DFT results

Crystal  Space group  System  Method  Remark  Result
cubic Ti3Ag  #223  under biaxial strain of -1% in the (001) plane  PET-OMat-S (machine-learned potential)  without LO-TO splitting  ω_max(Γ) 294 1/cm
tetragonal Sr2NaLaIr  #123  -  r²SCAN  -  theoretical bandgap 0.0 eV
monoclinic Ba2SrNiO4  #15  -  r²SCAN  doubtful  mh* (harmonic average over directions) 4.396 m₀
tetragonal RuNiGe2  #123  -  PBEsol  -  frequency of the lowest Γ-point optical mode (negative values denote imaginary frequencies) 104.5 1/cm